an O vacancy plus added NH near the interface between amorphous HfO<sub>2</sub> and the amorphous SiO<sub>2</sub> beneath it (distance from interface 1 into the amorphous HfO<sub>2</sub>: 1.2 Å) was studied in HSE (remark: one site in one model; a metastable level; the passivant doesn't stay bonded at the defect; includes a wider rearrangement of the stack; its depth differs with its charge; this method missed its lab check), where its transition level above valence band of amorphous HfO2 (+2/+1) equals 2.53 eV.

Within r²SCAN, interstitial-type H defect near the boundary of non-crystalline HfO<sub>2</sub> on non-crystalline Al<sub>2</sub>O<sub>3</sub> (site in a-Al<sub>2</sub>O<sub>3</sub> at 1.9 Å from interface no. 1, bound to 1 O in the +1 state and to 2 Al in the -1 state) (remark: one site in one model; one charge is only metastable; the H stays a proton, with its electrons on the stack's own atoms; the same calculation in HSE06 missed its lab check) is found to have a transition level above valence band of amorphous HfO2 (+1/0) of 4.69 eV.